DFT results

Within PBEsol ΔSCF on HSE06 geometries, a Si atom (bonded to 2 O at 1.62 to 1.63 Å and 2 C at 1.79 to 1.89 Å; 2.4 Å from the defect's centre; 0.1 Å into the amorphous SiO2 from the interface) at N on C's site with added H (charge 0; 2.1 Å into the 4H-SiC from the interface) in a stack of SiO2 on 4H-SiC(11-20) (remark: atoms' shifts narrowly missed their lab check; one small model of the interface; the frozen core made Si's shifts 12% too large in test molecules; includes this model's interface dipole) is found to have a Si 2p binding energy shift with respect to the average in the interior of defect-free 4H-SiC of 0.59 eV, a Si 2p initial-state shift with respect to the average binding energy in the interior of the 4H-SiC without the defect of -0.04 eV and a screening contribution to the Si 2p binding-energy shift, referenced to the average peak position inside the 4H-SiC without the defect of 0.63 eV.